DFT results

Task: estimate the HISS result for intermetallic TiCu2Al (#123).
Answer: density of states within about 0.2 eV of the Fermi energy 0.361 states/eV per atom, electron spin polarization in an energy window around E_F 3.57 % and largest local magnetic moment (spin contribution) 0.895 μB

Q: What does DFT-HSE06 give for silver aluminum telluride (AgAlTe2) (#31)?
A: The calculated electronic band gap is 0.63 eV.
Experimentally, AgAlTe2 (chalcopyrite, I-42d) has a band gap of 2.35 eV.